Simulation summary

Sc$_2$IrIn [P4/mmm, tetragonal] was studied in r2SCAN, where its density of states at the Fermi energy equals 0.51 per eV per atom.
Within r2SCAN, Ni$_3$RuGa$_4$ [P4/mmm, tetragonal] is found to have a density of states at the Fermi energy of 0.37 per eV per atom.
Rh$_2$Zn$_2$Ge [P4/mbm, tetragonal] was studied in r2SCAN, where its density of states at the Fermi energy equals 0.42 per eV per atom.
Within r2SCAN, Ga$_5$Al [P2$_1$/m, monoclinic] is found to have a density of states at the Fermi energy of 0.32 per eV per atom.
Sr$_4$PtAu$_3$ [Pmm2, orthorhombic] was studied in r2SCAN, where its density of states at the Fermi energy equals 0.48 per eV per atom.
Ni$_2$RhAl$_3$ [P4/mmm, tetragonal] was studied in r2SCAN, where its density of states at the Fermi energy equals 0.37 per eV per atom.
UIrB$_3$ [P6$_3$/mmc, hexagonal] was studied in r2SCAN, where its density of states at the Fermi energy equals 0.54 per eV per atom.
Within r2SCAN, MoNiB [Pnma] is found to have a density of states at the Fermi energy of 0.59 per eV per atom.
Within r2SCAN, LaMgCu [C2/m, monoclinic] is found to have a density of states at the Fermi energy of 0.78 per eV per atom.
La$_2$Zn$_3$In$_5$ [Ibam, orthorhombic] was studied in r2SCAN, where its density of states at the Fermi energy equals 0.27 per eV per atom.
Within r2SCAN, NbPtSi [P-62m] is found to have a density of states at the Fermi energy of 0.59 per eV per atom.
Within r²SCAN+rVV10, NiTiSnSe$_3$ [P2$_1$/m, monoclinic] is found to have a density of states at the Fermi energy of 0.13 per eV per atom.